Simulation summary

1. orthorhombic CoRh$_{2}$IrO$_{8}$ (space group Cmmm, orthorhombic), neutral N$_{i}$ defect, 24-atom simulation cell: LDA mean density of states in a window of roughly ±0.4 eV centred on E$_{F}$ 0.518 states/eV per atom
2. tetragonal Al$_{3}$Pt$_{12}$Nb (space group P4/mmm, tetragonal), neutral V$_{Al}$ defect (site 2 of 2), 32-atom supercell, referenced to the pure elements: HSE06 (remark: doubtful: it includes the strain energy of another functional's geometry) defect formation energy 4.06 eV
3. monoclinic Pb$_{4}$O$_{2}$SBr$_{2}$(010) slab (space group C2/m, monoclinic), film 8.1 angstroms in thickness: HSE06 computed direct gap E$_{g}$,dir 2.883 eV
4. Fe4CoPt3 (space group I4/mmm), (100) surface, 3.8 Å film: r²SCAN work function φ 4.71 eV
5. hexagonal Ti$_{3}$Hf$_{3}$Ge$_{2}$Si(10$\bar{1}$0) slab (space group P$\bar{6}$2m, hexagonal), film 12.1 angstroms in thickness: optB86b-vdW (remark: doubtful: it includes the strain energy of another functional's geometry) surface energy σ 2.46 J/m^2
6. cubic antiperovskite Ca3GeO (space group Pm-3m), S substituting for O, 1 in 8: r²SCAN substitution energy 3.73 eV
7. tetragonal InAu$_{2}$Mg$_{3}$(101) slab (space group P4/mmm, tetragonal), film 12.5 angstroms in thickness: LDA (remark: doubtful: it includes the strain energy of another functional's geometry) surface energy σ 1.10 J/m^2
8. tetragonal Al$_{4}$Ni$_{2}$PtRu (space group P4/mmm, tetragonal), neutral Pt$_{Al}$ defect, 32-atom simulation cell: r²SCAN mean density of states in a window of roughly ±0.4 eV centred on E$_{F}$ 0.362 states/eV per atom
9. TiAl3N4 (space group I4/mmm): r²SCAN unit cell dimension a 4.106 Å, c-axis length 8.228 Å, ρ$_{calc}$ 4.425 g/cm3, mean nearest-neighbour (NN) spacing 2.025 Å, minimum interatomic distance 1.976 Å
10. tetragonal W$_{4}$Ti (space group I4/m, tetragonal): PBEsol lowest ω$_{opt}$(Γ) (< 0 if imaginary) 153.8 cm⁻¹
11. TiNbCAs (space group P-3m1), (11-20) surface, 8.1 Å film: PBEsol surface energy σ 2.52 J/m^2
12. orthorhombic ZnZr$_{2}$N (space group Cmcm, orthorhombic): HSE06 (remark: doubtful: it includes the strain energy of another functional's geometry) formation energy -1.11 eV/atom